First-principles data

Within MACE-MPA-0 (machine-learned potential), NbVK₂O₆ (Pm) (remark: doubtful) is found to have a min. optical phonon freq. at Γ (imag. as negative) of -273.1 cm-1. Within PBEsol, FeW (Cmmm) (ε_[001] = +1%, uniaxial) is found to have an atomic volume of 13.4 Å^3/atom. IrMgAs₂ (R3m) was studied in PET-OMAD-S (machine-learned potential), where its min. optical phonon freq. at Γ (imag. as negative) equals 41.10 cm-1. Mn₂Zn₂SeTe₃ (P3m1) was studied in PBE, where its atomic volume equals 23.2 Å^3/atom.